MgGa [P-6m2] | r2SCAN | N(E) within ~0.2 eV of E_F 0.342 states/eV per atom | mean magnitude of the group velocity on the Fermi surface 12.77 10⁵ m/s
BiTe2 [P-1] | rVV10 | N(E) within ~0.2 eV of E_F 0.419 states/eV per atom
tungsten tetraboride [P6_3/mmc] | HISS+SOC | N(E) within ~0.2 eV of E_F 0.062 states/eV per atom
Na-In-Pb compound Na2InPb [F-43m] | r2SCAN+rVV10 | N(E) within ~0.2 eV of E_F 0.593 states/eV per atom | mean magnitude of the group velocity on the Fermi surface 6.442 10⁵ m/s
strontium lanthanum gold phosphide (SrLaAu2P2) [P-3m1], uniaxial strain ∥ [11-20]: -1.2% | HSE06 | N(E) within ~0.2 eV of E_F 0.300 states/eV per atom | E_strain 1.498 meV/atom | uniaxial stress (tension positive) -1.708 GPa
Ca2Rh3Ni [R-3m], +2% uniaxial strain along [1-100], other dimensions held | PBEsol | N(E) within ~0.2 eV of E_F 0.920 states/eV per atom | E_strain 4.344 meV/atom | uniaxial stress (tension positive) 4.105 GPa
cadmium tin selenide (Cd4SnSe5) [I4/mmm], uniaxial strain ∥ [110]: +2% | LDA | N(E) within ~0.2 eV of E_F 0.189 states/eV per atom | E_strain 2.642 meV/atom | uniaxial stress (tension positive) 1.905 GPa
GaB4N3P2 [Cm] | HSE06 | N(E) within ~0.2 eV of E_F 0.059 states/eV per atom
WTiGe2Si2 [F222] | BEEF-vdW | N(E) within ~0.2 eV of E_F 0.428 states/eV per atom
La-Ta-Ru compound LaTa2Ru3 [P4/mmm] | PBEsol | N(E) within ~0.2 eV of E_F 0.662 states/eV per atom | isotropic shear modulus μ (Hill approximation) 72.56 GPa | VRH Young's modulus 191.5 GPa | elastic tensor component C11 324.4 GPa | elastic tensor component C12 107.9 GPa | elastic tensor component C13 103.2 GPa
Co2Si2Ge [P-3m1] | r2SCAN | N(E) within ~0.2 eV of E_F 0.323 states/eV per atom | isotropically averaged Drude plasma energy 3.031 eV | ab-plane unscreened plasma frequency 3.303 eV | Drude plasma frequency for light polarized along c 2.396 eV | bulk resistivity × MFP, directional mean 21.79 10⁻¹⁶ Ω m² | resistivity–mean free path product in the basal plane 18.95 10⁻¹⁶ Ω m²
Sn2Ge5C [Cmm2], (100) plane strained biaxially by +1.6%, remaining dimensions unchanged | HSE06 | N(E) within ~0.2 eV of E_F 0.081 states/eV per atom | E_strain 6.384 meV/atom | average in-plane stress (σ_xx + σ_yy)/2 (tensile > 0) 2.753 GPa
In2Al2PBi3 [R3m] | HSE06 | N(E) within ~0.2 eV of E_F 0.064 states/eV per atom
AlInPSb [R3m], (0001) plane strained biaxially by -3.6%, remaining dimensions unchanged | r2SCAN | N(E) within ~0.2 eV of E_F 0.087 states/eV per atom | E_strain 32.57 meV/atom | average in-plane stress (σ_xx + σ_yy)/2 (tensile > 0) -5.617 GPa
dititanium nitride [Cmcm] | vdW-DF-cx | N(E) within ~0.2 eV of E_F 0.502 states/eV per atom
SnC5Si2 [Amm2] | r2SCAN | N(E) within ~0.2 eV of E_F 0.193 states/eV per atom